DFT results

Formula & Symmetry & Method & Result \\
\hline
ScCuTe$_{2}$ & #113 & GAM & C$_{13}$ 29.94 GPa; C$_{33}$ 39.65 GPa; C$_{44}$ 6.20 GPa; Poisson's ratio (Hill) 0.372; isotropic aggregate V$_{P}$ 2.977 km s⁻¹; transverse wave speed c$_{T}$ in a polycrystalline solid 1.341 km s⁻¹ \\
NaScS2 & P-3m1 & PBEsol & C$_{13}$ 21.24 GPa; C$_{33}$ 102.8 GPa; C$_{44}$ 24.58 GPa; Poisson's ratio (Hill) 0.245; isotropic aggregate V$_{P}$ 6.017 km s⁻¹; transverse wave speed c$_{T}$ in a polycrystalline solid 3.498 km s⁻¹ \\
Li2Ca2PAs & P-6m2 & PBEsol & C$_{13}$ 24.99 GPa; C$_{33}$ 73.28 GPa; C$_{44}$ 43.72 GPa; Poisson's ratio (Hill) 0.174; isotropic aggregate V$_{P}$ 6.102 km s⁻¹; transverse wave speed c$_{T}$ in a polycrystalline solid 3.832 km s⁻¹ \\
BaCdCu & #187 & PBEsol & C$_{13}$ 25.40 GPa; C$_{33}$ 36.92 GPa; C$_{44}$ 13.38 GPa; directionally averaged bare plasma frequency 4.769 eV; bare in-plane plasma frequency ω$_{p}$,ab 5.155 eV; free-carrier plasma energy in the c direction 3.884 eV \\
YBiO$_{2}$S & #156 & PBEsol & C$_{13}$ 85.35 GPa; C$_{33}$ 183.8 GPa; C$_{44}$ 68.61 GPa; Poisson's ratio (Hill) 0.301; isotropic aggregate V$_{P}$ 5.182 km s⁻¹; transverse wave speed c$_{T}$ in a polycrystalline solid 2.767 km s⁻¹ \\
ZrTiBSe & #160 & PBEsol & C$_{13}$ 85.75 GPa; C$_{33}$ 287.6 GPa; C$_{44}$ 125.1 GPa; directionally averaged bare plasma frequency 3.476 eV; bare in-plane plasma frequency ω$_{p}$,ab 3.914 eV; free-carrier plasma energy in the c direction 2.368 eV \\
Ni$_{2}$CuIn & #123 & r2SCAN & C$_{13}$ 139.2 GPa; C$_{33}$ 207.9 GPa; C$_{44}$ 104.0 GPa; Poisson's ratio (Hill) 0.312; isotropic aggregate V$_{P}$ 5.177 km s⁻¹; transverse wave speed c$_{T}$ in a polycrystalline solid 2.704 km s⁻¹ \\
LaYSnSe & R3m & PBEsol & C$_{13}$ 53.11 GPa; C$_{33}$ 89.80 GPa; C$_{44}$ 54.99 GPa; directionally averaged bare plasma frequency 2.384 eV; bare in-plane plasma frequency ω$_{p}$,ab 2.584 eV; free-carrier plasma energy in the c direction 1.923 eV \\
CsBa2O6At & R-3 & HISS & C$_{13}$ 19.53 GPa; C$_{33}$ 77.79 GPa; C$_{44}$ 16.59 GPa; Poisson's ratio (Hill) 0.322; isotropic aggregate V$_{P}$ 3.466 km s⁻¹; transverse wave speed c$_{T}$ in a polycrystalline solid 1.775 km s⁻¹ \\
Ca$_{2}$H$_{2}$BrI & #99 & HSE06 & C$_{13}$ 3.03 GPa; C$_{33}$ 4.14 GPa; C$_{44}$ 2.80 GPa; Poisson's ratio (Hill) 0.188; isotropic aggregate V$_{P}$ 2.641 km s⁻¹; transverse wave speed c$_{T}$ in a polycrystalline solid 1.637 km s⁻¹ \\
CdAlPSe & #160 & GAM & C$_{13}$ 31.00 GPa; C$_{33}$ 123.0 GPa; C$_{44}$ 25.63 GPa; Poisson's ratio (Hill) 0.275; isotropic aggregate V$_{P}$ 4.842 km s⁻¹; transverse wave speed c$_{T}$ in a polycrystalline solid 2.698 km s⁻¹ \\
Ba$_{2}$SeH$_{2}$ & #164 & PBEsol & C$_{13}$ 23.77 GPa; C$_{33}$ 60.87 GPa; C$_{44}$ 20.84 GPa; Poisson's ratio (Hill) 0.267; isotropic aggregate V$_{P}$ 3.633 km s⁻¹; transverse wave speed c$_{T}$ in a polycrystalline solid 2.048 km s⁻¹ \\
FrYSe2 & R-3m & HISS & C$_{13}$ 22.57 GPa; C$_{33}$ 79.40 GPa; C$_{44}$ 23.33 GPa; Poisson's ratio (Hill) 0.249; isotropic aggregate V$_{P}$ 3.464 km s⁻¹; transverse wave speed c$_{T}$ in a polycrystalline solid 2.004 km s⁻¹ \\
BaPbCl$_{4}$ & #123 & optB88-vdW & C$_{13}$ 23.26 GPa; C$_{33}$ 61.06 GPa; C$_{44}$ 6.47 GPa; Poisson's ratio (Hill) 0.365; isotropic aggregate V$_{P}$ 3.393 km s⁻¹; transverse wave speed c$_{T}$ in a polycrystalline solid 1.565 km s⁻¹ \\
AgCuAl$_{2}$S$_{4}$ & #121 & r2SCAN & C$_{13}$ 66.64 GPa; C$_{33}$ 101.9 GPa; C$_{44}$ 34.53 GPa; Poisson's ratio (Hill) 0.344; isotropic aggregate V$_{P}$ 5.625 km s⁻¹; transverse wave speed c$_{T}$ in a polycrystalline solid 2.740 km s⁻¹ \\
Ba2CaTe3 & P-3m1 & LDA & C$_{13}$ 31.13 GPa; C$_{33}$ 58.36 GPa; C$_{44}$ 32.82 GPa; Poisson's ratio (Hill) 0.272; isotropic aggregate V$_{P}$ 3.613 km s⁻¹; transverse wave speed c$_{T}$ in a polycrystalline solid 2.021 km s⁻¹ \\
BaIrGe$_{2}$ & #166 & LDA & C$_{13}$ 61.32 GPa; C$_{33}$ 108.7 GPa; C$_{44}$ 50.93 GPa; Poisson's ratio (Hill) 0.337; isotropic aggregate V$_{P}$ 3.943 km s⁻¹; transverse wave speed c$_{T}$ in a polycrystalline solid 1.957 km s⁻¹ \\
MgGa$_{2}$GeN$_{4}$ & #121 & r2SCAN & C$_{13}$ 149.8 GPa; C$_{33}$ 244.3 GPa; C$_{44}$ 154.7 GPa; Poisson's ratio (Hill) 0.266; isotropic aggregate V$_{P}$ 7.775 km s⁻¹; transverse wave speed c$_{T}$ in a polycrystalline solid 4.387 km s⁻¹ \\
MgAg$_{2}$SiTe$_{4}$ & #82 & PBEsol & C$_{13}$ 40.37 GPa; C$_{33}$ 57.56 GPa; C$_{44}$ 18.74 GPa; Poisson's ratio (Hill) 0.361; isotropic aggregate V$_{P}$ 3.488 km s⁻¹; transverse wave speed c$_{T}$ in a polycrystalline solid 1.629 km s⁻¹ \\
CaPd2Sn & R-3m & HSE06 & C$_{13}$ 22.75 GPa; C$_{33}$ 41.98 GPa; C$_{44}$ 22.38 GPa; Poisson's ratio (Hill) 0.256; isotropic aggregate V$_{P}$ 3.588 km s⁻¹; transverse wave speed c$_{T}$ in a polycrystalline solid 2.055 km s⁻¹ \\
Nb$_{2}$RuNi & #123 & PBEsol & C$_{13}$ 200.7 GPa; C$_{33}$ 336.1 GPa; C$_{44}$ 103.1 GPa; Poisson's ratio (Hill) 0.364; isotropic aggregate V$_{P}$ 5.729 km s⁻¹; transverse wave speed c$_{T}$ in a polycrystalline solid 2.646 km s⁻¹ \\
PtPd$_{2}$Cu & #123 & HSE06 & C$_{13}$ 175.1 GPa; C$_{33}$ 235.6 GPa; C$_{44}$ 83.03 GPa; Poisson's ratio (Hill) 0.368; isotropic aggregate V$_{P}$ 4.355 km s⁻¹; transverse wave speed c$_{T}$ in a polycrystalline solid 1.990 km s⁻¹ \\
BeZnSn$_{2}$As$_{4}$ & #82 & PBEsol & C$_{13}$ 46.48 GPa; C$_{33}$ 100.6 GPa; C$_{44}$ 47.69 GPa; Poisson's ratio (Hill) 0.256; isotropic aggregate V$_{P}$ 4.582 km s⁻¹; transverse wave speed c$_{T}$ in a polycrystalline solid 2.624 km s⁻¹ \\
HfZrTiS6 & P312 & HSE06+D3(BJ) & C$_{13}$ 11.25 GPa; C$_{33}$ 58.26 GPa; C$_{44}$ 16.84 GPa; Poisson's ratio (Hill) 0.210 \\
Mn$_{2}$SnNi$_{9}$ & #164 & PBEsol & C$_{13}$ 111.5 GPa; C$_{33}$ 368.7 GPa; C$_{44}$ 80.77 GPa; maximum local spin moment 3.136 Bohr magnetons; Poisson's ratio (Hill) 0.298; isotropic aggregate V$_{P}$ 5.902 km s⁻¹ \\
NaK$_{2}$Br$_{3}$ & #139 & LDA & C$_{13}$ 6.51 GPa; C$_{33}$ 57.06 GPa; C$_{44}$ 5.79 GPa; Poisson's ratio (Hill) 0.298; isotropic aggregate V$_{P}$ 3.472 km s⁻¹; transverse wave speed c$_{T}$ in a polycrystalline solid 1.863 km s⁻¹ \\
ordered Ga$_{0.5}$Al$_{0.5}$P$_{0.5}$Sb$_{0.5}$ & #115 & r2SCAN & C$_{13}$ 48.69 GPa; C$_{33}$ 110.5 GPa; C$_{44}$ 51.95 GPa; Poisson's ratio (Hill) 0.246; Vickers hardness H$_{V}$ from an empirical formula 6.341 GPa; isotropic aggregate V$_{P}$ 5.433 km s⁻¹ \\
TiV2S3Se3 & P3m1 & rVV10 & C$_{13}$ 17.20 GPa; C$_{33}$ 47.52 GPa; C$_{44}$ 13.92 GPa; maximum local spin moment 0.997 Bohr magnetons; Poisson's ratio (Hill) 0.238 \\
RbNa$_{4}$AuP$_{2}$ & #166 & PBEsol & C$_{13}$ 5.57 GPa; C$_{33}$ 31.16 GPa; C$_{44}$ 6.62 GPa; Poisson's ratio (Hill) 0.282; isotropic aggregate V$_{P}$ 3.158 km s⁻¹; transverse wave speed c$_{T}$ in a polycrystalline solid 1.740 km s⁻¹ \\
SrCoO6Cl & P312 & PBEsol & C$_{13}$ 55.85 GPa; C$_{33}$ 163.2 GPa; C$_{44}$ 46.74 GPa; Poisson's ratio (Hill) 0.285; isotropic aggregate V$_{P}$ 6.703 km s⁻¹; transverse wave speed c$_{T}$ in a polycrystalline solid 3.678 km s⁻¹ \\
Ca$_{4}$GeS$_{5}$ & #79 & PBEsol & C$_{13}$ 19.26 GPa; C$_{33}$ 132.0 GPa; C$_{44}$ 28.26 GPa; Poisson's ratio (Hill) 0.232; isotropic aggregate V$_{P}$ 6.097 km s⁻¹; transverse wave speed c$_{T}$ in a polycrystalline solid 3.602 km s⁻¹ \\
WVS3Te & P3m1 & rVV10 & C$_{13}$ 14.55 GPa; C$_{33}$ 60.42 GPa; C$_{44}$ 11.15 GPa; maximum local spin moment 0.755 Bohr magnetons; Poisson's ratio (Hill) 0.258 \\